Simulation summary

Within DFT-PBEsol, Zr₄MnRh₃ (P4/mmm) is found to have a bulk modulus K of 178 GPa.
Ru5Ni3 (P-6m2) was studied in SevenNet-0 (machine-learned potential), where its bulk modulus K equals 260 GPa.